HSE predicts that CsKZrF6 in F-43m, no. 216 has a theoretical least direct gap of 9.30 eV.

HSEsol predicts that TlLaSe2 in Fm-3m has a theoretical band gap of 1.3 eV.

r²SCAN predicts that K3Ag2O4 in Cmcm, no. 63 has a volume of 19 Å³/atom.

r²SCAN+rVV10 gives Si5As3H in P-3m1 a magnetic moment of 0.0 μB/atom.

HSEsol predicts that RbLuHfO4 in Pmma, no. 51 has a volume of 18 Å³/atom.

r²SCAN+rVV10 gives MnRh2Se4 in Fd-3m, no. 227 a formation energy of -0.6 eV/atom.

r²SCAN gives Ti2NbO3 in P-62m, no. 189 a mean voltage with Li down to 0.05 V of 0.45 V, a capacity for Li down to 0.05 V of 529 mAh/g and a change of volume with Li down to 0.05 V of 71 %.

GGA-PBE gives LaZnGa in P63mc a formation energy of -0.6 eV/atom.

r²SCAN gives LiSr2OsO6 in I4/m a formation energy of -2.2 eV/atom.

r²SCAN gives InAlTe3 in Cm, no. 8 a magnetic moment of 0.0 μB/atom.

r²SCAN+rVV10 gives YB2C in Pbam a theoretical band gap of 0.0 eV.

HSE gives Cs2HgPdCl6 in I4/mmm a theoretical least direct gap of 3.05 eV, a density of 4.09 g/cm³ and an energy above competing phases of 6 meV/atom.